First-principles data

monoclinic niobium ditelluride (C2/m) by WC => electronic density of states near the Fermi level (within about 0.2 eV) 0.440 states/eV per atom
V₂N (divanadium nitride) (P4₂/mnm) by r²SCAN => electronic density of states near the Fermi level (within about 0.2 eV) 0.861 states/eV per atom
La3Ru2Ge3 (C2/m), -1% biaxial strain in the (010) plane by r²SCAN => electronic density of states near the Fermi level (within about 0.2 eV) 0.484 states/eV per atom, elastic strain energy 2.013 meV/atom, mean in-plane stress (negative in compression) -1.397 GPa
Ta₃MoN₂ (P3m1), +3% biaxial strain in the (0001) plane by optB88-vdW => electronic density of states near the Fermi level (within about 0.2 eV) 0.512 states/eV per atom
Zr3Ir (Pm-3n) by LAK => electronic density of states near the Fermi level (within about 0.2 eV) 1.255 states/eV per atom
Au₂CuIn (I4/mmm) by r2SCAN-L => electronic density of states near the Fermi level (within about 0.2 eV) 0.278 states/eV per atom, average electron speed at the Fermi level 13.28 10⁵ m/s
Pd₅Cu₃ (P4/mmm), +2.25% shear strain between [100] and [001] by HSE06 => electronic density of states near the Fermi level (within about 0.2 eV) 0.415 states/eV per atom, elastic strain energy 1.884 meV/atom, tangential stress 1.947 GPa
Hf₂Ni₄ZnGa (P3̄m1), -1.6% uniaxial strain along [1-100] by PBEsol => electronic density of states near the Fermi level (within about 0.2 eV) 0.627 states/eV per atom, elastic strain energy 1.949 meV/atom, uniaxial stress (+ tensile, − compressive) -2.758 GPa